Simulation summary

When Mo2CH in P63/mmc, no. 194 (non-spin-polarized) is calculated with r²SCAN, the volumetric mass density is 8.78 g/cc, the cohesive energy Ec is 5.24 eV atom⁻¹ and the electronic DOS g(EF) is 0.57 per eV per atom.